First-principles data

According to a photovoltaic cell's simulation (drift-diffusion, with HSE06's gap and AMSET on r2SCAN's bands), Zn5Te4Se (space group P3m1, No. 156) has a power conversion efficiency under 450 nm laser illumination of 23.3 %, a fill factor under 450 nm laser illumination of 81 %, a short-circuit current per unit incident power under 450 nm laser illumination of 345 mA/W and an open-circuit voltage under 450 nm laser illumination of 0.84 V.

According to a photovoltaic cell's simulation (drift-diffusion, with HSE06's gap and AMSET on r2SCAN's bands), zincblende GaAs has a power conversion efficiency under 450 nm laser illumination of 31.0 %, a fill factor under 450 nm laser illumination of 84 %, a short-circuit current per unit incident power under 450 nm laser illumination of 362 mA/W and an open-circuit voltage under 450 nm laser illumination of 1.02 V.

At the a photovoltaic cell's simulation (drift-diffusion, with HSE06's gap and AMSET on r2SCAN's bands) level, Mo3Li2S4 (space group P1, No. 1) shows a power conversion efficiency under 450 nm laser illumination of 51.0 %, a fill factor under 450 nm laser illumination of 88 %, a short-circuit current per unit incident power under 450 nm laser illumination of 352 mA/W and an open-circuit voltage under 450 nm laser illumination of 1.64 V.

At the a photovoltaic cell's simulation (drift-diffusion, with HSE06's gap and AMSET on r2SCAN's bands) level, hexagonal InErO3 shows a power conversion efficiency under 450 nm laser illumination of 0.00 %.

According to a photovoltaic cell's simulation (drift-diffusion, with HSE06's gap and AMSET on r2SCAN's bands), vaterite-type ErBO3 (space group C2/c, No. 15) has a power conversion efficiency under 450 nm laser illumination of 0.00 %.

At the a photovoltaic cell's simulation (drift-diffusion, with G0W0's gap and AMSET on r2SCAN's bands) level, Er3GaS6 (space group Cmc21) (light: 450, lifetime: 1, gap: G0W0, bands: semilocal) shows a power conversion efficiency under 450 nm laser illumination of 0.00 %.